Calculated properties

amorphous In-Ga-Zn oxide (In:Ga:Zn = 2:2:1), O atom (bonded to 1 In, 2 Ga and 1 Zn; 3.31 Å from the defect) at interstitial H (charge -1; as a hydroxyl; nearest metals Ga at 2.3 Å, In at 2.4 Å, In at 2.4 Å, Zn at 2.5 Å and Ga at 2.5 Å)
functional: r²SCAN
remark: not checked against measurements; a learned potential made the glass; it may ionize in a larger cell; metals trap two of the electrons, and in HSE06 such forms are almost never as stable as charge +1; without the cell's charged background, about 0.2 eV higher per unit of positive charge; with the core hole its sign may differ
initial-state O 1s binding-energy shift (relative to its element's mean in the defect-free film): 0.14 eV
initial-state O 1s binding-energy shift (relative to the same atom without the defect): -0.06 eV

amorphous Si2N2O substrate exposing 1.7 NH2, 3.4 OH and 3.4 NH sites per square nanometer, aniline adsorbed, 1.18 nm² of surface per supercell
functional: transition-state theory on HSE06-D3(BJ)//r2SCAN+rVV10
remark: not checked against measurements; one patch of a glass that a learned potential made; the slab has a lower form
Arrhenius activation energy of molecular desorption (250 °C): 0.79 eV
log10 of the rate constant of molecular desorption in s⁻¹ (150 °C): 7.7
log10 of the rate constant of molecular desorption in s⁻¹ (250 °C): 9.5
log10 of the rate constant of molecular desorption in s⁻¹ (350 °C): 10.8
log10 of the rate constant of molecular desorption in s⁻¹ (450 °C): 11.6

orthorhombic palladium monosilicide
functional: r2SCAN with spin–orbit coupling + Boltzmann transport
remark: the same calculation in r2SCAN missed its lab check
phonon-limited resistivity at 295 K (along a): 12.3 μΩ cm
phonon-limited resistivity at 295 K (along b): 17.6 μΩ cm
phonon-limited resistivity at 295 K (along c): 16.4 μΩ cm
phonon-limited resistivity at 295 K (averaged over directions): 15.1 μΩ cm

diamond cubic Si in Fd-3m, Au on Si's site next to N on Si's site, charge -1, spin 1/2, about Cs symmetry, nucleus: N with 3 Si at 1.84 Å, part of the defect, 3.07 Å from the atom with the most spin
functional: r2SCAN on HSE06 geometries
remark: in a test radical the isotropic part was over 25% off the all-electron value
isotropic ¹⁴N hyperfine coupling a: 0.70 MHz
axial ¹⁴N hyperfine coupling b (A∥ = a + 2b): 0.32 MHz

Sb in place of one Mo atom 1.5 Å below the Si-terminated Mo3Si(110) surface, Sb relaxes off the site
functional: r2SCAN+rVV10 on rescaled rev-vdW-DF2 geometries
remark: the same calculation in rev-vdW-DF2 missed its lab check on pure metals
substitution energy (Sb taken from gaseous SbH3 minus 3/2 H2, Mo returned to solid Mo): -0.35 eV
segregation energy (from the like site 4.1 Å deep, negative if this site is favored): -2.17 eV

bixbyite In2O3 in Ia-3, vacancy of O next to a vacancy of O, in its lowest form at each charge
functional: DD-r2SCAN
remark: not checked against measurements
relaxation volume (charge +2, Fermi level at the valence band top): 2.1 Å³
relaxation volume (charge +2, Fermi level at the conduction band bottom): 13.5 Å³
slope of the formation energy with tensile biaxial strain in the (001) plane (charge +2, Fermi level at the valence band top, minimum over orientations): -37 meV/%
slope of the formation energy with tensile biaxial strain in the (001) plane (charge +2, Fermi level at the valence band top, maximum over orientations): -15 meV/%
slope of the formation energy with tensile strain under uniaxial stress along [110] (charge +2, Fermi level at the valence band top, minimum over orientations): -53 meV/%
slope of the formation energy with tensile strain under uniaxial stress along [110] (charge +2, Fermi level at the valence band top, maximum over orientations): 27 meV/%

polar orthorhombic (Pca21) HfO2 with Te on 12.5% of the cation sites, stress-free, one quasi-random Hf28Te4O64 cell, uniform polarization reversal with oxygen crossing the cation planes, through Pbcm
functional: r²SCAN
remark: the same calculation in r2SCAN+rVV10 missed its lab check; real films switch at far lower fields
intrinsic coercive field from the path's steepest slope (forward): 19.6 MV/cm
intrinsic coercive field from the path's steepest slope (backward): 20.6 MV/cm

amorphous Al2O3 with 7.2 OH per nm², Si atom (in C2H6ClSi; bonded to 2 C and Cl, and to O of the surface) of reacted SiMe2Cl2 (split into C2H6ClSi (on O) and Cl (with no bond to the surface)), coverage 0.90 per nm²
functional: r2SCAN on r2SCAN+rVV10 geometries
remark: one small patch, and a learned potential made the glass; the surface is metastable, as it has a lower form; other products may be lower
Bader charge of Si (ground state): 2.90 e
Bader charge of Si (with the core hole, counting its charge): 2.25 e
adsorbate's gain of Bader electrons with the core hole (which overstates the charge transfer): 0.20

heavily doped InGaZnO4 (R3m) in which 1.4×10²¹ selenium atoms per cm³ replace 2.78% of the oxygen atoms, crystal with Ga and Zn in separate layers, periodic array of neutral dopants, site beside 1 Ga and 3 Zn, at the undoped r2SCAN lattice, site symmetry m, no spin-orbit coupling
functional: HSE06 on r2SCAN geometries
remark: not checked against measurements; another form is close in energy, and other methods may prefer it
dopant scattering potential for electrons (rms matrix element times cell volume, between states 0.73 Å⁻¹ apart and 1.51 eV from the band edge): 15 eV Å³

gas-phase reaction Si(CH2tBu)(OMe)3 → Si(OMe)3 + CH2tBu
functional: a collision-limit estimate on ωB97M-V//PBE0-D3(BJ)
remark: not checked against measurements
log10 of an upper bound on the high-pressure rate constant in s⁻¹ (200 °C): -23.7
log10 of an upper bound on the high-pressure rate constant in s⁻¹ (300 °C): -15.9
log10 of an upper bound on the high-pressure rate constant in s⁻¹ (400 °C): -10.5

α-AlF3(01-12) with one added AlF3 unit, ligand transfer F* + SiCl4 → Cl* + SiFCl3, which hands Cl to the added Al atom (originally bonded to 5 F; already with 2 Cl in place of as many F), 1.92 nm² cell
functional: transition-state theory on HSE06-D3(BJ)//r2SCAN+rVV10
remark: r2SCAN+rVV10 missed its lab check on barriers; a higher saddle may lie on the way; the barrier may be largely the molecule's release from another site; the products lie above the transition state
log10 of the rate of crossing the barrier in s⁻¹ (from the gas at 1 Torr, per free site, 150 °C): -1.2
log10 of the rate of crossing the barrier in s⁻¹ (from the gas at 1 Torr, per free site, 250 °C): -0.8
log10 of the rate of crossing the barrier in s⁻¹ (from the gas at 1 Torr, per free site, 350 °C): -0.4
log10 of the rate constant of crossing the barrier in s⁻¹ (from the adsorbed state, 150 °C): 3.2
log10 of the rate constant of crossing the barrier in s⁻¹ (from the adsorbed state, 250 °C): 5.0
log10 of the rate constant of crossing the barrier in s⁻¹ (from the adsorbed state, 350 °C): 6.2

pair of neutral Zn and Y atoms in vacuum, lowest state found, classical two-body scattering using the repulsive portion of V(R), COM collision energy
functional: scalar-relativistic MP2
remark: not checked against measurements; less sure, as one determinant describes the pair poorly
momentum-transfer cross section (at 100 eV): 4.08 Å²
momentum-transfer cross section (at 300 eV): 2.50 Å²
momentum-transfer cross section (at 1000 eV): 1.39 Å²
momentum-transfer cross section (at 3000 eV): 0.740 Å²

near-interface O dangling bond back-bonded to two Al for amorphous Al2O3 on monolayer MoS2, in the amorphous Al2O3, 2.1 Å away from interface 2
functional: HISS
remark: one site in one model; shallow levels aren't counted
stable charge with the Fermi level at the VBM of monolayer MoS2: 0.00 e
stable charge with the Fermi level at the CBM of monolayer MoS2: -1 e

HfSi2 (hafnium disilicide) in Cmcm, no. 63, 0.2 at% Hf above stoichiometry
functional: r2SCAN + transition-state theory with r2SCAN vibrations
remark: this method missed its lab check on diffusion in compounds; a lower path may exist
Arrhenius activation energy at 300 °C of the net-transport (not tracer) diffusivity of Hf (along a): 2.88 eV
log10 of the net-transport (not tracer) diffusivity of Hf in cm²/s at 100 °C (along a): -45.6
log10 of the net-transport (not tracer) diffusivity of Hf in cm²/s at 300 °C (along a): -32.0
log10 of the net-transport (not tracer) diffusivity of Hf in cm²/s at 400 °C (along a): -28.3
prefactor of the net-transport (not tracer) diffusivity of Hf (along a): 2e-07 cm²/s
activation volume of the net-transport (not tracer) diffusivity of Hf (along a): -1.25 atomic volumes

hydroxylated HfO2 (monoclinic) (-111), 2.3 terminal + 2.3 bridging OH/nm^2, reaction (O)2HfCl2* + H2O → (O)2HfCl(OH)* + HCl (co-reactant's ligand exchange; following O-H* + HfCl4 → O-HfCl3* + HCl and then O-H* + O-HfCl3* → (O)2HfCl2* + HCl; the grafted Hf is bonded to two O of the surface), slab model with a 1.31 nm² lateral cell
functional: r2SCAN+rVV10
remark: the reference surface relaxed to a lower form
zero-point correction to the adsorption energy before reaction: 0.11 eV
zero-point correction to the reaction energy (from the separated reactants to the separated products): -0.09 eV

reaction IrCp(CO)* → Ir(Cp)* + CO* on Ir(211)
functional: rev-vdW-DF2
remark: this method missed its lab check
activation barrier from the adsorbed reactant: 0.58 eV

interstitial O2 in amorphous In-Ga-O (In:Ga = 1:2), site bordering a void, molecular O2 with S = 1 for q = 0, O–In bond length 2.48 Å, other O without metal bonds
functional: HSE
remark: a learned potential made the glass; not checked against measurements, and a related check on crystals missed; one site in one model
transition level below conduction band (0/-2): 0.79 eV
transition level below conduction band (0/-1): 0.83 eV
transition level below conduction band (-1/-2): 0.75 eV

P21/c ZrO2 with 3.12% of the cations replaced by Zn and 3.12% by Mo, σ = 0, single SQS configuration, Zr30ZnMoO64
functional: r2SCAN+rVV10
mean Born effective charge of Zn: 2.66 e
mean Born effective charge of Zr: 5.33 e
mean Born effective charge of Mo: 6.42 e
mean Born effective charge of O: -2.64 e

aqueous deprotonation step [VO2F(OH)]⁻ → [VO3F]²⁻ + H⁺
functional: PBE0-D3(BJ)/SMD//B3LYP-D4 with no outer waters and a literature proton hydration energy
remark: the same calculation in ωB97M-V/SMD missed its lab check; the method's mean absolute error on like measurements is 4.1 log units
pKa at 25 °C: 14.8

Ga2O3 in C2/m, β-gallia-type structure, axes b < c < a, β = 104°, in tension along [001], other stresses relaxed
functional: r²SCAN
true tensile stress (at 1% tensile strain): 2.28 GPa
true tensile stress (at 2.5% tensile strain): 5.88 GPa
true tensile stress (at 5% tensile strain): 11.0 GPa
true tensile stress (at 6.2% tensile strain): 13.2 GPa
true tensile stress (at 7.5% tensile strain): 14.9 GPa
true tensile stress (at 7.8% tensile strain): 15.0 GPa

clean W(110), HfCl4 adsorbed on a full inhibitor layer of diethyl sulfide (bound by Et2S → C2H5S* + C2H5*; 2.7 per nm²), 1.48 nm² periodic slab, gas held at 10 Pa
functional: transition-state theory on r2SCAN+rVV10
remark: not checked against measurements; with estimated vibrations
log10 of the equilibrium fractional coverage by the intact molecule, ignoring reactions (250 °C): -8.5

NH2/NH-terminated amorphous Si3N4 (4.3 NH2/nm², 4.3 NH/nm²), reaction N-H* + MoO2Cl2 → N-MoO2Cl* + HCl at a full inhibitor layer of benzoic acid (bound by PhCOOH + NH2* → C7H5O2* + NH3; 4.3 per nm²), 1.16 nm² of surface per supercell
functional: optB88-vdW//r2SCAN+rVV10
remark: not checked against measurements; an unconfirmed saddle; its edge-sharing tetrahedra may be unusually reactive; one patch of a glass that a learned potential made; the slab has a lower form
transition-state energy (relative to the separated reactants): 1.96 eV
activation barrier (from the adsorbed state): 2.46 eV

BMe3 adsorbed on bare cubic TaN(100), distorted, adsorbed without dissociation, 0.65/nm²
functional: rev-vdW-DF2
remark: the thin slab distorts; the surface is metastable, as it has a lower form
shortest bond from adsorbate B to surface N: 1.61 Å

amorphous phase of In-Ga-Zn-O with 5:1:3 cation stoichiometry, O atom (bonded to 1 In and 3 Zn; 3.72 Å from the defect) at an O vacancy (charge +2; the missing O was bonded to 2 In, 1 Ga and 1 Zn; nearest metals In at 2.3 Å, In at 2.3 Å, Zn at 2.5 Å, Ga at 2.9 Å and In at 3.3 Å)
functional: HSE06 on r2SCAN geometries
remark: such values missed their lab check; a learned potential made the glass; the structure isn't a minimum in HSE06; includes a lasting rearrangement of the glass
quadrupole coupling C_Q of ¹⁷O: 3.14 MHz